DFT results

- Ba₆TeSe₃Cl₂ [C2/m]: r²SCAN+rVV10 occupation n_5p per Ba atom 6.0, centre of gravity of the occupied Ba 5p states with respect to the Fermi energy -14.90 eV, occupation n_5s per Te atom 1.8, centre of gravity of the occupied Te 5s states with respect to the Fermi energy -11.81 eV, occupation n_5p per Te atom 5.4, centre of gravity of the occupied Te 5p states with respect to the Fermi energy -3.58 eV
- SrAuSb [P6₃/mmc]: r²SCAN+rVV10 occupation n_5d per Au atom 9.8, centre of gravity of the occupied Au 5d states with respect to the Fermi energy -5.34 eV, occupation n_5s per Sb atom 1.7, centre of gravity of the occupied Sb 5s states with respect to the Fermi energy -10.12 eV, occupation n_5p per Sb atom 4.4, centre of gravity of the occupied Sb 5p states with respect to the Fermi energy -3.18 eV
- ordered Li₂Sn₀.₅Ge₀.₅O₃ [C2]: r2SCAN occupation n_4p per Ge atom 1.0, DOS-weighted average of E − E_VBM over occupied Ge 4p states -3.85 eV, occupation n_2p per O atom 5.1, DOS-weighted average of E − E_VBM over occupied O 2p states -1.85 eV
- Co3(C2O4)(SeO3)2 [C2/m]: r²SCAN+U occupation n_2p per O atom 4.9, DOS-weighted average of E − E_VBM over occupied O 2p states -3.86 eV
- SrAg₂AuIn [Imm2]: r2SCAN occupation n_4d per Ag atom 9.8, centre of gravity of the occupied Ag 4d states with respect to the Fermi energy -4.93 eV, occupation n_5d per Au atom 9.8, centre of gravity of the occupied Au 5d states with respect to the Fermi energy -4.64 eV, occupation n_5s per In atom 1.6, centre of gravity of the occupied In 5s states with respect to the Fermi energy -5.37 eV
- Sr₃Co₂RhO₉ [C2]: r²SCAN+U occupation n_3d per Co atom 6.8, DOS-weighted average of E − E_VBM over occupied Co 3d states -4.41 eV, occupation n_4d per Rh atom 6.5, DOS-weighted average of E − E_VBM over occupied Rh 4d states -4.88 eV, occupation n_2p per O atom 5.1, DOS-weighted average of E − E_VBM over occupied O 2p states -2.35 eV
- Rb₂PtH₂ [R3̄m]: r²SCAN+rVV10 occupation n_4p per Rb atom 6.0, DOS-weighted average of E − E_VBM over occupied Rb 4p states -10.56 eV, occupation n_5d per Pt atom 9.5, DOS-weighted average of E − E_VBM over occupied Pt 5d states -0.27 eV, occupation n_1s per H atom 1.4, DOS-weighted average of E − E_VBM over occupied H 1s states -2.51 eV
- ZrMoSb₄ [Cm]: r2SCAN occupation n_5p per Sb atom 3.3, centre of gravity of the occupied Sb 5p states with respect to the Fermi energy -3.24 eV
- Li₂La₃Pb₄ [C2/m]: r2SCAN occupation n_6p per Pb atom 2.9, centre of gravity of the occupied Pb 6p states with respect to the Fermi energy -1.80 eV
- Y₂Mn₄Cu₃C₃ [C2/c]: r2SCAN occupation n_4d per Y atom 2.2, centre of gravity of the occupied Y 4d states with respect to the Fermi energy -3.15 eV, occupation n_3d per Mn atom 5.7, centre of gravity of the occupied Mn 3d states with respect to the Fermi energy -2.86 eV, occupation n_3d per Cu atom 9.7, centre of gravity of the occupied Cu 3d states with respect to the Fermi energy -3.02 eV
- LiTlNpSe3 [Cmcm]: r²SCAN+rVV10 occupation n_4p per Se atom 4.5, DOS-weighted average of E − E_VBM over occupied Se 4p states -1.83 eV
- La5Y3As8 [R-3m]: r²SCAN+rVV10 occupation n_4p per As atom 4.0, centre of gravity of the occupied As 4p states with respect to the Fermi energy -1.82 eV
- Y₂Si₉B₃₆C [Cm]: r2SCAN occupation n_4d per Y atom 1.8, DOS-weighted average of E − E_VBM over occupied Y 4d states -4.22 eV, occupation n_3p per Si atom 2.6, DOS-weighted average of E − E_VBM over occupied Si 3p states -3.11 eV, occupation n_2p per B atom 2.4, occupation n_2p per C atom 3.5
- LaFe₅P₃ [Cmcm]: r2SCAN occupation n_3p per P atom 3.9, centre of gravity of the occupied P 3p states with respect to the Fermi energy -4.78 eV
- C₁₃H₉N₃O₆S₄ [P1̄]: r²SCAN+rVV10 occupation n_2p per C atom 2.6, DOS-weighted average of E − E_VBM over occupied C 2p states -6.45 eV, occupation n_1s per H atom 0.6, DOS-weighted average of E − E_VBM over occupied H 1s states -7.38 eV, occupation n_2p per O atom 4.3, DOS-weighted average of E − E_VBM over occupied O 2p states -5.41 eV
- NiPd₃P₂ [Ibam]: r2SCAN occupation n_3d per Ni atom 8.8, centre of gravity of the occupied Ni 3d states with respect to the Fermi energy -2.98 eV, occupation n_4d per Pd atom 9.1, centre of gravity of the occupied Pd 4d states with respect to the Fermi energy -3.74 eV, occupation n_3p per P atom 3.6, centre of gravity of the occupied P 3p states with respect to the Fermi energy -5.46 eV